At the SevenNet-l3i5 (machine-learned potential) level, Ba3Be3As2PH3 (R3) shows a bulk modulus of 61 GPa.
At the DFT-r2SCAN level, Pb substituting for In (site 3 of 4) in In4Al3As2Sb5 (Cm) (1 in 12) shows a calculated gap between filled and empty levels of 0.000 eV.
At the r2SCAN+rVV10 level, CaV2O5 (P21/m) shows a calculated widest gap near the Fermi level of 2.030 eV and a calculated gap between filled and empty levels of 1.137 eV.
According to DFT-PBEsol, the (10-10) facet of C14 Laves phase UNi2 (8.4 Å film) has a density of states within about 0.2 eV of the Fermi level of 1.847 states/eV per atom, a spin polarisation near the Fermi level of 44.32 % and a largest spin moment on one atom of 1.463 μB.
According to TASK, a nanosheet of VTe2H (R3m) (1 layer) has an ionization energy of 4.9 eV.
At the rVV10 level, a substitutional antimony impurity at the sulfur site (Sb_S) (site 1 of 6) in WVS3Se (P3m1) (1 in 18) shows a substitution energy of 2.8 eV.
At the HSE06@PBE level, the (10-10) facet of MgS (P63mc) (6.9 Å film) shows an electron affinity of 3.5 eV.
According to HSEsol, the (110) facet of FeRh5Ga4 (P4/mmm) (4.2 Å film) (remark: doubtful) has a spin polarisation near the Fermi level of -24.89 %.